{"formula": "Ti2Nb4Ni5Ru", "sg": "I4mm", "xc": "BEEF-vdW", "remark": "doubtful: the cell and its end members may not have kept one structure", "mixing enthalpy with respect to P4/mmm TiNb2Ru3 and P4/mmm TiNb2Ni3 [meV per atom]": -2.836}